First-principles data

β-gallium oxide, S_O, charge +1, spin 1/2, on the O site with 3 Ga at a mean 1.91 Å, about C1 symmetry, nucleus: Ga with 5 O at 1.92 to 2.12 Å and 1 S at 2.32 Å, 2.32 Å from the atom with the most spin
functional: HSE06
remark: this charge is never the stable one; the sign means little, as η is near 1
nuclear quadrupole coupling constant (NQCC) of gallium-69: 8.78 MHz
asymmetry parameter η: 0.96

silicon-doped 2H-MoS2 (P63/mmc) at a doping level of 7.7×10²⁰ atoms/cm³ (2.08% S-site substitution), bulk layered crystal, periodic array of neutral dopants, at the undoped r2SCAN+rVV10 lattice, no spin-orbit coupling
functional: LAK on r2SCAN+rVV10 geometries
remark: not checked against measurements
band velocity relative to the undoped band's, corrected for the dopant array's band folding, valence band, at the level one hole per dopant would reach: 0.74
spectral weight retained by the unfolded valence band at the level one hole per dopant would reach: 67 %
Si contribution to the valence band at the one-hole-per-dopant level: 3.7 %
original-atom share of the valence band before doping at the one-hole-per-dopant level: 0.6 %

α-cristobalite SiO2(101) with 4.9 single silanols per nm², reaction O-AlMe2* + iPrOH → O-AlMe(OiPr)* + CH4 (co-reactant's ligand exchange; following O-H* + AlMe3 → O-AlMe2* + CH4; the grafted Al is bonded to one O and one OH of the surface), 1.63 nm² cell
functional: r2SCAN+rVV10
transition-state ν_imag (lower bound): 1136 cm-1

m-hafnium oxide, F_i, charge -1, no free-carrier scattering, averaged over directions
functional: PBEsol (partly with r2SCAN force constants) + T-matrix and Boltzmann transport
remark: the same calculation in r2SCAN missed its lab check on dopants that give free carriers; the defect's scattering is probably a little low; the host's anharmonic force constants fit less well than usual
n_defect for a 10% reduction in κL at 300 K: 4.2e+19 cm^-3
n_defect for a 50% reduction in κL at 300 K: 6.6e+20 cm^-3

W(110) loaded with 14.2 F per nm², starting from the bare surface, one impact of a neutral 25 eV Ar atom, incident along the normal, on a line that passes 1.68 Å from F 1.6 Å above the top and 1.37 Å from F 1.3 Å above the top, slab at 0 K, depths below the host's highest atom, negative above it
functional: r2SCAN molecular dynamics
remark: one trajectory, not a mean
potential energy gain after 44.2 fs: 14.95 eV
potential energy gain after 63.5 fs: 11.39 eV
potential energy gain after 77.5 fs: 11.99 eV
potential energy gain after 90.9 fs: 13.48 eV
potential energy gain after 103.8 fs: 13.39 eV
potential energy gain after 116.7 fs: 13.34 eV

a-In–Ga–Zn–O with cation ratio In:Ga:Zn = 2:1:3, Ga atom (bonded to 5 O; 2.60 Å from the defect) at interstitial H (charge +1; as a hydroxyl; nearest metals In at 2.5 Å, In at 2.6 Å, Ga at 2.6 Å, Zn at 2.7 Å and In at 2.7 Å)
functional: HSE06 on r2SCAN geometries
remark: such values missed their lab check; a learned potential made the glass
C_Q(⁷¹Ga): -16.7 MHz

slab model of the monoclinic HfO2 (001) surface (P21/c, free-standing, 6 cation layers), 2×1 cell, bare, doped with 1 Nb for Hf and 1 N for O per 53 Å² cell, dopants in the second cation layer
functional: one-shot HSE06 on r2SCAN+rVV10 orbitals and geometries
remark: not checked against measurements; the k-mesh can miss a band edge
ionization energy (IE) on the side nearer the dopant atoms: 8.02 eV
energy from the valence band maximum to the vacuum level at the far face: 8.17 eV
EEA at the dopant-side face: 3.33 eV
depth of the conduction band minimum below the vacuum level of the far face: 3.49 eV
computed energy gap (counting any surface states): 4.7 eV

reaction CH2NH2* → CH2NH* + H* on Al-terminated D023-ZrAl3(110)
functional: rev-vdW-DF2
breaking N-H bond distance at the TS: 1.46 angstrom
ν‡ (magnitude of the imaginary frequency, fixed slab): 1207 cm-1
net Bader charge on the adsorbate in the activated complex: -1.51 e
zero-point vibrational energy correction to the forward reaction barrier: -0.22 eV

(001)Si/HfO2 structure, Hf atom (bonded to 5 O at 1.96 to 2.17 Å and 1 Si at 3.08 Å; 1.9 Å from the defect's centre; 2.1 Å into the amorphous HfO2 from the interface) at an O vacancy (charge 0; 1.0 Å into the amorphous HfO2 from the interface) in a stack
functional: PBEsol ΔSCF on HSE06 geometries
remark: atoms' shifts narrowly missed their lab check; one small model of the interface; a final state kept from drawing electrons into an empty level; the frozen core made Hf's shifts 21% too large in test molecules
ΔBE(Hf 4f) vs. the interior mean of defect-free amorphous HfO2: -0.09 eV
ΔE_init(Hf 4f) relative to the mean binding energy inside defect-free a-HfO2: 0.25 eV
Hf 4f final-state shift, referenced to the mean peak position in the interior of the pristine amorphous HfO2: -0.34 eV

wurtzite (B4) ZnO with a bare (10-10) surface, Cl atom (bonded to 2 Zn of the surface) of reacted MoO2Cl2 (split into ClMoO2 (on O and Zn) and Cl (on Zn)), coverage 0.75 per nm²
functional: r2SCAN+rVV10
remark: other products may be lower
Cl–Zn bond length to the surface: 2.33 angstrom
height above the topmost non-hydrogen atom of the adsorbate-free surface: 1.8 angstrom

atomic H on Al-terminated RuAl(100) with 13.0 H per nm² preadsorbed, 1.07 nm² cell
functional: rev-vdW-DF2
net Bader charge of the adsorbate: -0.43 e
adsorption-induced work function shift Δφ: 0.36 eV
maximum harmonic vibrational wavenumber of the adsorbate: 1743 cm-1

single Cu adatom on 1 ML pseudomorphic Co/Rh(111)
functional: transition-state theory on RPBE with PBEsol's prefactor
remark: not checked against measurements; the added element's arrangement is assumed; the prefactor is assumed, and may be tenfold off
rate constant kex(25 °C) per path for exchange with a surface atom: 0.42 s⁻¹
rate constant kex(100 °C) per path for exchange with a surface atom: 160 s⁻¹
rate constant kex(250 °C) per path for exchange with a surface atom: 130000 s⁻¹
rate constant kex(400 °C) per path for exchange with a surface atom: 5.5e+06 s⁻¹

wurtzite gallium nitride, nearest-neighbor B_Ga–N_i pair, charge +1, Cs symmetry, local vibrational mode: the 4th highest of 8
functional: r²SCAN
remark: may lie within the host's longitudinal optical band
mode kinetic energy fraction on the defect B: 0.36
modal KE fraction (N neighbour, 1.60 Å from defect B): 0.15
modal KE fraction (N neighbour, 1.61 Å from defect B): 0.14
mode kinetic energy fraction on the defect N: 0.04
modal KE fraction (N neighbour, 1.65 Å from defect B): 0.02
angle between the c axis and the displacement of the defect B atom: 11 degrees

Cl-terminated Si0.5Ge0.5(100)-(2×1) with one Cl per dimer atom, etch step Cl2(g) → Cl (held as an anion, near the surface but with no covalent bond to it) + Cl (on the site's neighbour Ge and the site's own Si), with the surface's Ge-Si (the named bond) parted (the first reaction of Cl2 near the Si-Ge dimer bond of (*Ge)2(*GeCl)SiCl), near the site: one Ge that starts bonded to Cl at 2.16, Si at 2.40, Si at 2.41 and Si at 2.46 Å, 1.22 nm² cell
functional: r2SCAN+rVV10
remark: not checked against measurements; one random arrangement of the alloy
initial-state adsorption energy Ead (negative for binding): -0.21 eV
relative energy of the product (separated reactants = 0): -0.27 eV

a-In–Ga–Zn–O with cation ratio In:Ga:Zn = 3:2:1, Ga atom (neighbours O at 1.85, 1.87, 1.88 and 2.24 Å; H at 1.71 Å; nearest metal In at 3.02 Å; 1.71 Å from the defect) at an O vacancy holding two H (charge 0; as two H on metals; the missing O was bonded to 1 In and 2 Ga; nearest metals Ga at 2.1 Å, In at 2.1 Å, Ga at 2.4 Å, Ga at 3.2 Å and In at 3.7 Å)
functional: r²SCAN
remark: not checked against measurements; a learned potential made the glass; with the core hole its sign may differ
Ga 1s BE shift (initial state only) vs. mean Ga BE of the defect-free film: 0.16 eV
defect-induced initial-state shift in the Ga 1s binding energy of the same atom: 0.18 eV

gas-phase protonolysis TS for NbH2F3 + H2 → NbH3F2 + HF, singlet path
functional: ωB97X-D3(BJ)
breaking Nb–F bond length: 2.17 angstrom
Mayer bond order of the breaking Nb–F bond: 0.41
d(H–H) of the breaking bond: 1.05 angstrom
Mayer bond order of the breaking H-H bond: 0.34
bond-forming Nb···H distance: 1.87 angstrom
MBO of the forming Nb–H bond: 0.61

adsorbed NiCl2 on Si-terminated NiSi2(111) carrying 8.7 pre-adsorbed Cl per nm², 1.15 nm² cell
functional: optB88-vdW//rev-vdW-DF2
remark: the same calculation in rev-vdW-DF2 missed its lab check on clean surfaces; the surface itself rearranges; it may split as it lands
ΔE_ads relative to the clean surface (positive = weaker adsorption): 2.36 eV

peracetic acid oxidation of the Si-H bond of SiH(OH)2-H in water, 3 further explicit waters, etchant at 1 mol/L, multistep oxidation
functional: ωB97M-V/C-PCM//B3LYP-D4
remark: this method missed its lab check
Gibbs energy of activation at 25 °C taken as the largest increase from the reactants or any preceding minimum: 106.3 kJ mol⁻¹
base-10 logarithm of the per-bond Eyring rate in s⁻¹ at 25 °C and an etchant concentration of 1 mol L⁻¹: -5.8

bare α-Al2O3(0001), reaction SiH2(NHtBu)2 → SiH2(NHtBu)* + NHtBu* (dissociative adsorption), 1.37 nm² cell
functional: rev-vdW-DF2//r2SCAN+rVV10
remark: r2SCAN+rVV10 missed its lab check on barriers; other bonds change too
reverse barrier: 1.03 eV

h-BN (P63/mmc), Si on B's site next to a vacancy of N, at the measured lattice, charge -1, spin 1/2, about C2 symmetry, nucleus: B with 3 N at 1.43 to 1.47 Å, 3.02 Å from the atom with the most spin, mean of 2 alike
functional: r2SCAN on HSE06 geometries
CQ(¹¹B): 3.61 MHz
spin-up minus spin-down electron count in the atom's Voronoi cell: 0.006 electrons

monoclinic zirconia (No. 14), nearest-neighbor Ta_Zr–V_Zr pair, charge -3, atom: Ta with 7 O at 1.84 to 2.35 Å, part of the defect
functional: HSE06 ΔSCF on r2SCAN geometries
remark: such values missed their lab check, which had only other elements; the frozen core may make Ta's shifts 10 to 20% too large
Ta 4f core-level shift with respect to Ta_Zr in the +1 charge state: -1.12 eV

W2C (P-31m), Ge migration by the interstitial mechanism
functional: r²SCAN
Bader charge on Ge at the saddle point: -0.28 e
m_Ge at the TS: 0 Bohr magnetons
relaxation volume at the saddle point: 16.8 Å³
shortest Ge–W separation in the transition-state geometry: 2.28 angstrom
shortest Ge–C separation in the transition-state geometry: 2.75 angstrom

In on As's site near the interface of HfO2 on In-terminated InAs(001), 5.0 Å into the InAs from interface 2, the lower cation-terminated (001) face of InAs against HfO2, at a site bonded to 4 In
functional: HSE06
remark: one site in one model; one charge is only metastable; includes a wider rearrangement of the stack; its depth differs with its charge; this method missed its lab check; includes rebonding
1D configuration coordinate offset ΔQ, charge states +4/+1: 25.7 amu^½ Å

amorphous GaZnO_x (Ga/Zn = 1/2), O atom (bonded to 2 Ga and 1 Zn; 3.38 Å from the defect) at an O vacancy holding two H (charge +2; as one H on metal and a hydroxyl; the missing O was bonded to 1 Ga and 3 Zn; nearest metals Zn at 1.7 Å, Zn at 2.0 Å, Zn at 2.9 Å, Ga at 3.0 Å and Zn at 3.1 Å)
functional: HSE06 on r2SCAN geometries
remark: such values missed their lab check; a learned potential made the glass; includes a lasting rearrangement of the glass; the sign means little, as η is near 1
C_Q(¹⁷O): 4.85 MHz

amorphous GaZnO_x (Ga/Zn = 5/1), Ga atom (bonded to 5 O; to 4 O without the defect; 3.95 Å from the defect) at an O vacancy (charge +2; the missing O was bonded to 3 Ga; nearest metals Ga at 2.2 Å, Ga at 2.3 Å, Ga at 2.4 Å, Ga at 2.9 Å and Ga at 3.3 Å)
functional: LAK on r2SCAN geometries
remark: such values missed their lab check; a learned potential made the glass
C_Q(⁷¹Ga): -15.2 MHz

SiH(CH3)3* → Si(CH3)3* + H* on Ru(0001) precovered with 5.9 CH3/nm², 1.02 nm² cell
functional: optB88-vdW//rev-vdW-DF2
remark: the same calculation in rev-vdW-DF2 missed its lab check on clean surfaces' barriers; an adsorbed state may be short-lived
activation barrier relative to the adsorbed reactant: 0.34 eV

amorphous Si44O66 cell representing SiOₓ at x = 1.5, reaction Si-O + HCl → Si-Cl + H-O of one molecule with one Si-O bond, at one 1.63 Å bond picked as typical, with the attacked Si bonded to 4 O, and the leaving O to 2 Si at an angle of 156° to the bond, before the molecule comes
functional: r2SCAN+rVV10
remark: the glass is a bond-switching model
atoms-in-molecules (AIM) charge on the Si undergoing attack: 3.27 e
QTAIM charge of the leaving O atom: -1.64 e

amorphous GeSe2 network, one He atom, at one cell's bottleneck, centred 2.58 Å from the nearest atom of the undisturbed glass, closest contact He to Se 2.72 Å
functional: r2SCAN on r2SCAN+rVV10 geometries
remark: not checked against measurements; a learned potential made the glass
ETS − E_gas for permeation (TS: highest point of the easiest path through the glass, gas: free-gas reference state): 0.32 eV
activation energy for diffusion, from the most stable site to the top of the easiest path through the glass: 0.31 eV

an N vacancy with added H near the interface of Al2SiO5 on GaN(0001), 0.8 Å into the GaN from interface 2, the N face, (000-1), of GaN against Al2SiO5
functional: HSE06
remark: one site in one model; includes a wider rearrangement of the stack; its depth differs with its charge; not checked against measurements
dissociation energy for release of a free H atom, defect charge q = 0 in both initial and final states: 3.12 eV
H removal energy referenced to the free atom at EF = Ev + Eg of GaN (positive if bound): 2.85 eV

γ-InSe (R3m) with 2 at.% of the Se sublattice occupied by P (3.4×10^20 cm^-3), bulk layered crystal, periodic array of neutral dopants, site beside 3 In (in its layer's lower half, along z), at the undoped r2SCAN+rVV10 lattice, site symmetry 3m, no spin-orbit coupling
functional: r2SCAN on r2SCAN+rVV10 geometries
remark: the same calculation in HSE06 missed its lab check; another form is close in energy, and other methods may prefer it
optical band gap widening: 0.388 eV
m*h,opt: 0.496 m_e
unscreened plasma frequency: 0.971 eV

a-In–Ga–Zn–O with cation ratio In:Ga:Zn = 2:1:2, Zn atom (bonded to 4 O; 3.43 Å from the defect) at an O vacancy (charge 0; the missing O was bonded to 1 In, 1 Ga and 1 Zn; nearest metals Ga at 1.6 Å, In at 1.6 Å, Zn at 2.0 Å, In at 3.3 Å and Zn at 3.4 Å)
functional: HSE06 on r2SCAN geometries
remark: such values missed their lab check; a learned potential made the glass; the sign means little, as η is near 1
electric quadrupole interaction constant C_Q(⁶⁷Zn): -20.0 MHz

Si3H8* → SiH3SiHSiH3* + H* on Co/Si-terminated CoSi(100) with 3.4 preadsorbed CH2CHCH2 per nm², 1.17 nm² cell
functional: r2SCAN+rVV10//rev-vdW-DF2
remark: the same calculation in rev-vdW-DF2 missed its lab check on clean surfaces' barriers; the layer rearranges into a higher form than its reference, and a lower one may exist; it may split as it lands; the slab's lower magnetic state isn't used
activation barrier relative to the adsorbed reactant: 0.42 eV